Simulation summary

2H epsilon-gallium(II) selenide, iridium dopant on a gallium site (site 1 of 2), on 1 of 16 sublattice sites
functional: r²SCAN+rVV10
a-axis length: 3.770 Å
lattice constant c: 15.85 Å
avg. dopant–NN distance (4 neighbors): 2.379 Å
lattice volume change on a per-atom basis: -0.644 %

BaAu2InBi [I-4m2]
functional: r2SCAN
a-axis length: 4.774 Å
lattice constant c: 12.17 Å
density ρ: 10.24 g cm⁻³
average nearest-neighbor distance ⟨d_NN⟩: 2.987 Å
shortest interatomic distance: 2.729 Å

Nb2Mo6C3N5 [P3m1]
functional: r2SCAN
a-axis length: 2.900 Å
lattice constant c: 22.91 Å

Be12Ti [I4/mmm], Hf substituting for Ti, 1 in 4
functional: r2SCAN
a-axis length: 7.365 Å
lattice constant c: 4.151 Å
avg. dopant–NN distance (20 neighbors): 2.708 Å
lattice volume change on a per-atom basis: 1.119 %